Y3Sc2AlN6 (P3m1) (-1.2% uniaxial strain along [11-20]) was studied in DFT (PBE), where its total energy per atom referenced to zero strain equals 1.548 meV/atom and its axial stress under uniaxial loading (tensile positive) equals -3.236 GPa. TiWO5 (#31) ((100)-plane biaxial strain: +1.5%) was studied in PET-OMat-S (machine-learned potential), where its total energy per atom referenced to zero strain equals 5.067 meV/atom and its average in-plane stress (tensile positive) equals 3.695 GPa.